Simulation summary

vertical MoSe2/MoSi2N4 heterostructure of monolayers | r2SCAN+rVV10 with HSE06 band edges (remark: this method failed a lab check: barrier for holes) | VBO (MoSi2N4 − MoSe2): -0.396 eV
vertical WS2/Mo0.75W0.25S2 heterostructure of monolayers | r2SCAN+rVV10 with HSE06 band edges (remark: this method failed a lab check: barrier for holes) | VBO (Mo0.75W0.25S2 − WS2): -0.289 eV
Bi2Te3 on PtSTe | r2SCAN+rVV10 with HSE06 band edges (remark: unreliable, as it has next to no gap; this method failed a lab check: barrier for holes) | VBO (PtSTe − Bi2Te3): 0.565 eV
vertical WS2/MoS2 heterostructure of monolayers | r2SCAN+rVV10 with HSE06 band edges (remark: this method failed a lab check: barrier for holes) | VBO (MoS2 − WS2): -0.388 eV
vertical MoSTe/BiITe heterostructure of monolayers | r2SCAN+rVV10 with HSE06 band edges (remark: this method failed a lab check: barrier for holes) | VBO (BiITe − MoSTe): -0.975 eV
vertical PtSe2/Sb2Te3 heterostructure of monolayers | r2SCAN+rVV10 with HSE06 band edges (remark: this method failed a lab check: barrier for holes) | VBO (Sb2Te3 − PtSe2): 0.572 eV
vertical GaS/ZnPS3 heterostructure of monolayers | r2SCAN+rVV10 with HSE06 band edges (remark: this method failed a lab check: barrier for holes) | VBO (ZnPS3 − GaS): 0.0745 eV
vertical CaI2/MoSeTe heterostructure of monolayers | r2SCAN+rVV10 with HSE06 band edges (remark: this method failed a lab check: barrier for holes) | VBO (MoSeTe − CaI2): 2.12 eV
vertical GaGeTe/PdS2 heterostructure of monolayers | r2SCAN+rVV10 with HSE06 band edges (remark: this method failed a lab check: barrier for holes) | VBO (PdS2 − GaGeTe): -0.873 eV
vertical CF/PdSe2 heterostructure of monolayers | r2SCAN+rVV10 with HSE06 band edges (remark: this method failed a lab check: barrier for holes) | VBO (PdSe2 − CF): 3.00 eV
vertical BN/ZrSSe heterostructure of monolayers | r2SCAN+rVV10 with HSE06 band edges (remark: this method failed a lab check: barrier for holes) | VBO (ZrSSe − BN): 0.371 eV
vertical PtSeS/ZrSeS heterostructure of monolayers | r2SCAN+rVV10 with HSE06 band edges (remark: this method failed a lab check: barrier for holes) | VBO (ZrSeS − PtSeS): 0.467 eV
vertical ZrS2/MoSSe heterostructure of monolayers | r2SCAN+rVV10 with HSE06 band edges (remark: this method failed a lab check: barrier for holes) | VBO (MoSSe − ZrS2): 1.35 eV
CaI2 on MoSi2N4 | r2SCAN+rVV10 with HSE06 band edges (remark: this method failed a lab check: barrier for holes) | VBO (MoSi2N4 − CaI2): 1.12 eV
vertical MoSe2/Mo0.75W0.25Te2 heterostructure of monolayers | r2SCAN+rVV10 with HSE06 band edges (remark: this method failed a lab check: barrier for holes) | VBO (Mo0.75W0.25Te2 − MoSe2): 0.554 eV
vertical InOBr/ZrSeS heterostructure of monolayers | r2SCAN+rVV10 with HSE06 band edges (remark: this method failed a lab check: barrier for holes) | VBO (ZrSeS − InOBr): 1.69 eV
vertical CaI2/ZrNCl heterostructure of monolayers | r2SCAN+rVV10 with HSE06 band edges (remark: this method failed a lab check: barrier for holes) | VBO (ZrNCl − CaI2): -0.338 eV
vertical CdBr2/phosphorene heterostructure of monolayers | r2SCAN+rVV10 with HSE06 band edges (remark: this method failed a lab check: barrier for holes) | VBO (phosphorene − CdBr2): 2.52 eV
vertical SrFI/GaTe heterostructure of monolayers | r2SCAN+rVV10 with HSE06 band edges (remark: this method failed a lab check: barrier for holes) | VBO (GaTe − SrFI): 1.60 eV
vertical SnSb2Te4/Sb2Te3 heterostructure of monolayers | r2SCAN+rVV10 with HSE06 band edges (remark: this method failed a lab check: barrier for holes) | VBO (Sb2Te3 − SnSb2Te4): -0.155 eV
vertical PtSeS/MoTe2 heterostructure of monolayers | r2SCAN+rVV10 with HSE06 band edges (remark: this method failed a lab check: barrier for holes) | VBO (MoTe2 − PtSeS): 1.44 eV
vertical Bi2Te2S/GaS heterostructure of monolayers | r2SCAN+rVV10 with HSE06 band edges (remark: this method failed a lab check: barrier for holes) | VBO (GaS − Bi2Te2S): -1.17 eV
CdBr2 on InSe | r2SCAN+rVV10 with HSE06 band edges (remark: this method failed a lab check: barrier for holes) | VBO (InSe − CdBr2): 1.44 eV
vertical ZrNI/MoSe2 heterostructure of monolayers | r2SCAN+rVV10 with HSE06 band edges (remark: this method failed a lab check: barrier for holes) | VBO (MoSe2 − ZrNI): -0.225 eV
vertical In2Se3-down/phosphorene heterostructure of monolayers | r2SCAN+rVV10 with HSE06 band edges (remark: this method failed a lab check: barrier for holes) | VBO (phosphorene − In2Se3-down): 0.113 eV
Mo0.5W0.5S2 on HfS2 | r2SCAN+rVV10 with HSE06 band edges (remark: this method failed a lab check: barrier for holes) | VBO (HfS2 − Mo0.5W0.5S2): -0.798 eV
vertical MgI2/SnS heterostructure of monolayers | r2SCAN+rVV10 with HSE06 band edges (remark: this method failed a lab check: barrier for holes) | VBO (SnS − MgI2): 1.71 eV
vertical ZrNCl/CdI2 heterostructure of monolayers | r2SCAN+rVV10 with HSE06 band edges (remark: this method failed a lab check: barrier for holes) | VBO (CdI2 − ZrNCl): 0.762 eV
vertical phosphorene/MoTeSe heterostructure of monolayers | r2SCAN+rVV10 with HSE06 band edges (remark: this method failed a lab check: barrier for holes) | VBO (MoTeSe − phosphorene): -0.403 eV
vertical PtTeSe/PtTeS heterostructure of monolayers | r2SCAN+rVV10 with HSE06 band edges (remark: this method failed a lab check: barrier for holes) | VBO (PtTeS − PtTeSe): -0.668 eV
vertical PtSeTe/Mo0.25W0.75Te2 heterostructure of monolayers | r2SCAN+rVV10 with HSE06 band edges (remark: this method failed a lab check: barrier for holes) | VBO (Mo0.25W0.75Te2 − PtSeTe): -0.0659 eV
Mo0.5W0.5Se2 on PtSeTe | r2SCAN+rVV10 with HSE06 band edges (remark: this method failed a lab check: barrier for holes) | VBO (PtSeTe − Mo0.5W0.5Se2): 0.539 eV